DFT results

At the rVV10 level, 2H-WSe$_2$ (-2% (0001) biaxial strain) shows an electron band mass of 0.45 m0.

At the MACE-MPA-0 (machine-learned potential) level, BAlNP (Pmc2$_1$, No. 26) shows a V/N of 12.0 Å3/atom.

According to GGA-PBEsol, HfSi5N8 (R-3m) has a V/N of 9.2 Å3/atom.

According to PBE0@PBE, ordered CdS$_{0.5}$Te$_{0.25}$Se$_{0.25}$ (P1, No. 1) has a calculated band gap E$_g$ of 2.00 eV.